Computed values

Calculations on TiCuZnCd (space group Pmmm) with DFT (PBEsol) yield an elastic Debye temperature of 304.8 K.

Calculations on MgRh$_2$Al (space group P4/mmm) with HISS yield an elastic Debye temperature of 500.8 K.

Calculations on Si$_2$MoWO$_{10}$ (space group P$\bar{1}$) with SevenNet-0 (machine-learned potential) yield an elastic Debye temperature of 429.4 K.

Calculations on MgCd$_2$Zn$_2$Te$_5$ (space group R3m) with DFT (PBEsol) yield an elastic Debye temperature of 181.5 K.

With DFT (PBEsol), we obtain for Au2HPS4 (space group P1) an elastic Debye temperature of 131.6 K.

Calculations on AgAlSiSe$_4$ (space group I$\bar{4}$) with DFT (PBEsol) yield an elastic Debye temperature of 240.4 K.

With DFT (PBEsol), we obtain for CsK$_4$Cl$_5$ (space group Immm) an elastic Debye temperature of 200.7 K.

With DFT (PBEsol), we obtain for Ba$_2$Ca$_4$HfO$_8$ (space group I4/mmm) an elastic Debye temperature of 403.2 K.

With MACE-MPA-0 (machine-learned potential), we obtain for Be2Si2P3Sb (space group C2) an elastic Debye temperature of 472.3 K.

Calculations on SrPtSO$_6$ (space group P312) with BEEF-vdW yield an elastic Debye temperature of 417.5 K.

Calculations on Mo$_2$VSi$_6$ (space group C222) with DFT (PBEsol) yield an elastic Debye temperature of 740.4 K.

With DFT (PBEsol), we obtain for TaTiAu$_8$ (space group Cmmm) an elastic Debye temperature of 200.8 K.

Calculations on ZrSiC$_2$ (space group P6$_3$mc) with vdW-DF2 yield an elastic Debye temperature of 464.2 K.

With PET-MAD-S 1.6 (machine-learned potential), we obtain for Zr$_2$Ti$_4$CuAgN$_2$ (space group I4/mmm) an elastic Debye temperature of 403.2 K.

Calculations on Cr2InB2 (space group Cmmm) with DFT (PBEsol) yield an elastic Debye temperature of 543.4 K.

Calculations on CaSnSeO6 (space group P312) with HISS+SOC yield an elastic Debye temperature of 507.5 K.

Calculations on CrCuSe$_4$ (space group P2/m) with MACE-MPA-0 (machine-learned potential) yield an elastic Debye temperature of 223.0 K.

With DFT (PBEsol), we obtain for Co3Pt (space group Pm-3m) an elastic Debye temperature of 429.4 K.

Calculations on Ca$_4$MgS$_5$ (space group Immm) with DFT (PBEsol) yield an elastic Debye temperature of 472.8 K.

With DFT (PBEsol), we obtain for Ti$_2$PtPd (space group P4/mmm) an elastic Debye temperature of 361.9 K.

Calculations on Cs$_2$AgCl (space group R3m) with DFT (PBEsol) yield an elastic Debye temperature of 96.70 K.

Calculations on LiY2Ag (space group P4/mmm) with DFT (PBEsol) yield an elastic Debye temperature of 258.5 K.

With DFT (PBEsol), we obtain for ScBSe3 (space group R-3c) an elastic Debye temperature of 300.8 K.

With DFT (PBEsol), we obtain for silicon carbide (SiC) (space group I2$_1$2$_1$2$_1$) an elastic Debye temperature of 921.2 K. Experimentally, SiC (3C, F-43m) has a Debye temperature of 1200 K (300 K).